Computed values

elementary step PH2* + * → PH* + H* on NiSi2(111) with Si termination
functional: harmonic transition-state theory on rev-vdW-DF2
remark: this method missed its lab check on barriers
lg(k_fwd/s⁻¹) at 200 °C: 4.5
lg(k_fwd/s⁻¹) at 300 °C: 5.9
lg(k_fwd/s⁻¹) at 400 °C: 6.8
lg(k_rev/s⁻¹) at 300 °C, site-normalised, unit coverages: 5.0